Simulation summary

bare Si(001)-(2×1) surface, biaxial strain −1.5%, reaction GeH4(g) → GeH3* + H* (dissociative adsorption) at the two atoms of one dimer (bare Si and bare Si), periodic surface cell, 2.29 nm²; RPBE//r²SCAN+rVV10 (remark: not checked against measurements); binding energy before reaction (negative if bound) -0.03 eV; reaction energy ΔE, separated reactants → product -1.76 eV
α-cristobalite SiO2(101) with 4.9 single silanols per nm², reaction O-H* + AlMe2(OiPr) → O-AlMe(OiPr)* + CH4 (first ligand exchange), 1.63 nm² cell; r²SCAN+rVV10 (remark: not checked against measurements); binding energy before reaction (negative if bound) -1.65 eV; E_rxn (separated products vs. separated reactants) -3.20 eV; E(adsorbed products) − E(separated reactants), before desorption -3.37 eV; desorption energy E_des (gaseous product) 0.17 eV